DFT results

Compound; Symmetry; Case; Method; Defect formation enthalpy ΔH_f [eV]
Cd2OTe; I-42d; neutral Cd vacancy, 32-atom supercell, referenced to the pure elements; PBEsol; 1.90
HfTa2VC3; R3m; neutral C vacancy (next to 6 Ta), 28-atom cell, from the pure elements; r²SCAN+SOC; 0.42